Calculated properties

Compound	Space group	System	lab value	Theory	Remark	Mean electron effective mass [electron masses]
Ba2GeSe4	P21/m	+3% biaxial strain in the (100) plane	-	r2SCAN	-	0.42
Mg2HgZnS4	I-42m	sheared by +0.75% between the [100] and [001] axes	-	GLLB-SC	-	0.24
HgTl2PbBr4	C2/m	-	-	GLLB-SC	-	0.38
Pb3SnTe4	Cmmm	-	-	PBEsol	doubtful: the gap is so narrow that the bands may be inverted	0.11
LiBrI6	R-3m	-	-	PBEsol	-	0.17
Sr2MgH6	P-3m1	-	-	PBEsol	doubtful	0.40
Ge2H6O2S	Cmcm	-2.25% uniaxial strain along [010]	-	r2SCAN+D3(BJ)	-	0.77
ZrSnSe2S2	P-4	at p = 4.5 GPa	-	rSCAN	-	0.54
Hf2ZrTiO8	P-42m	+1% equibiaxial strain in (001)	-	PBEsol	doubtful	2.59
SiO2	P1	+2% uniaxial strain along [100], other dimensions held	SiO2 (amorphous): electron mass = 0.5 m_e (film, tunnelling effective mass, thermally grown thin oxide, Fowler-Nordheim tunnelling)	PBEsol	doubtful: it relaxed to a cell whose proportions differ from the given one's by over 8%	0.59
C6H11NO2	P-1	+1.5% uniaxial deformation along [010], cell otherwise fixed	-	r2SCAN+D3(BJ)	doubtful: a label or description may not fit the structure that was computed	2.36
ZrS3	P21/m	+2.25% shear strain between [001] and [010]	-	r2SCAN	-	0.74
LaYAl2O6	R32	-	-	SCAN	-	1.15
4H-GeC	P6_3mc	-4.5% uniaxial deformation along [0001], cell otherwise fixed	-	HSE06	-	0.32
cristobalite-type GeO2	P4_12_12	-2.4% [110] uniaxial strain	-	HSE06	-	0.44
InAlSb2	R3m	-1% biaxial strain in the (0001) plane	-	mBJ	-	0.08
La2CoCrO6	R-3	-	-	HSE06	doubtful	0.95
Cu2CdGeSeS3	P1	P1 order with 50% unlike pairs	-	r2SCAN	-	0.11
C6H8O4	P1	at p = 4 GPa	-	TASK	doubtful: the cell's symmetry or starting geometry may have kept it from a lower structure	2.63
C6Al2Cl10N2S4	P-1	at 2 GPa	-	GLLB-SC	doubtful	2.32
chalcopyrite AgInS2	I-42d	-1.5% uniaxial strain along [110]	-	r2SCAN	-	0.13
Ga6AlInAs7Sb	Cm	-1.5% [001] uniaxial strain	-	LAK	-	0.09
Rb2LiAuH6	I4/mmm	-0.5% uniaxial strain along [100]	-	r2SCAN	doubtful: two programs disagree under PBEsol	0.96
Pb2SnI6	R-3m	-	-	r2SCAN+rVV10	-	0.38